With transition-state theory on optB88-vdW//r2SCAN+rVV10, we obtain for the reaction C5H7O2* + H2O → Hacac + OH* at a full inhibitor layer of acetylacetone (enol) (bound by Hacac + OH* → C5H7O2* + H2O; 2.0 per nm²) on amorphous TiO2 with 4.1 OH per nm² (1.46 nm² cell, gas at 10 Pa) (remark: r2SCAN+rVV10 missed its lab check on layers' densities and losses; one patch of a glass that a learned potential made) a Arrhenius activation energy of the reaction from the adsorbed state (250 °C) of 0.68 eV, a log10 of the rate constant of the reaction from the adsorbed state in s⁻¹ (250 °C) of 5.6, a log10 of the reverse rate constant in s⁻¹ (250 °C) of 11.8, a Arrhenius activation energy of desorption of the gaseous product (250 °C) of 0.83 eV, a log10 of the rate constant of desorption of the gaseous product in s⁻¹ (250 °C) of 10.4 and a log10 of the reaction probability per collision (250 °C) of -5.8.

Calculations on layered hexagonal (held flat) AlN with Mg on 16.7% of the cation sites and Ta on 8.33% of the cation sites (clamped to the wurtzite phase's (0001) plane at +2% biaxial strain, one quasi-random Al36Mg8Ta4N48 cell) with r2SCAN+rVV10 yield a volume per cation site of 19.75 Å³, a c/a ratio of 1.337 and a mean in-plane stress (positive if tensile) of -18.0 GPa.

Calculations on the gas-phase reaction SiMe3Cl + HF → SiMe3F + HCl with transition-state theory on r2SCAN-D4//PBE0-D3(BJ) (remark: not checked against measurements; the barrier from the reactants' complex may be much higher) yield a log10 of the rate per molecule in s⁻¹ under 100 Pa of the co-reactant (200 °C) of -7.7, a log10 of the rate per molecule in s⁻¹ under 100 Pa of the co-reactant (300 °C) of -5.9 and a log10 of the rate per molecule in s⁻¹ under 100 Pa of the co-reactant (400 °C) of -4.6.

With ωB97X-D3(BJ), we obtain for gaseous W(CO)4(CNMe)⁺ (doublet, cation of: tetracarbonyl(methyl isocyanide)tungsten) a highest Hirshfeld spin population on one carbonyl ligand of 0.17 and a Hirshfeld spin population on the methyl isocyanide ligand of 0.06.

With B3LYP-D4/C-PCM with 12 explicit outer waters, we obtain for the water-solvated [MoO₂(C₂H₃O₃)(OH)(H₂O)] complex (octahedral, singlet, ligand bound by 1 alcohol OH and 1 carboxyl O, protonated at coordinated alcohol O; ligand, in any protonation state: glycolate) a mean bond length from Mo to the ligand's carboxyl O of 2.043 Å, a mean bond length from Mo to the ligand's alcohol OH of 2.258 Å, a mean bond length from Mo to oxo of 1.716 Å, a mean bond length from Mo to hydroxide of 1.870 Å, a mean bond length from Mo to water of 2.286 Å and a number of hydrogen bonds donated to the outer waters of 4.

With rev-vdW-DF2//r2SCAN+rVV10, we obtain for the reaction 1/2 S2(g) → S(surface) on initially bare Ni(100), after adsorbing 1.0 S per nm² (0.96 nm² cell) (remark: r2SCAN+rVV10 missed its lab check) a mean reaction energy (from zero up to this coverage) of -3.56 eV.

Calculations on an In atom (neighbours O at 2.11, 2.17, 2.18 and 2.27 Å; H at 1.81 Å; nearest metal Zn at 3.00 Å; 1.81 Å from the defect) at an O vacancy holding two H (charge 0; as two H on metals; the missing O was bonded to 4 In; nearest metals In at 2.1 Å, In at 2.3 Å, In at 2.3 Å, In at 2.5 Å and Zn at 3.5 Å) in InGaZnO₄ in a low-density amorphous state at 5.53 g/cm³ with HSE06 ΔSCF on r2SCAN geometries (remark: not checked against measurements; a learned potential made the glass; the structure isn't a minimum in HSE06) yield a core-level In 3d binding-energy shift (relative to its element's mean in the defect-free film) of 0.06 eV.

With PBE0-D3(BJ)//ωB97X-D3(BJ), we obtain for the gas-phase dissociative electron attachment e⁻ + MgMe(OH) → MgMe + OH⁻ (remark: not checked against measurements) a thermochemical threshold energy at 0 K of 2.90 eV.